Computed values

According to r2SCAN, the substitutional Cl-S pair (both on Cu sites) in cubic Cu [Fm3̄m] (separated by 4.62 Å, their lattice sites by 4.37 Å, 2 host atoms adjacent to both, 108-site supercell) has a V_rel(pair) − ΣV_rel(isolated defects) of 0.0 Å3, a maximum displacement d_max of the host atoms of 0.11 Å, a Bader charge on Cl of -0.60 e, a d_min(Cl-Cu) of 2.47 Å, a displacement of Cl from the ideal lattice site of 0.19 Å and a Bader charge on S of -0.75 e.